crystal & space group & theory & bulk modulus [GPa] \\
\hline
CsSnFBr$_{2}$ & P2$_{1}$/m & PET-MAD-S 1.6 (machine-learned potential) & 16 \\
CaMgHg2Zn3S7 & Cm & MACE-MPA-0 (machine-learned potential) & 53 \\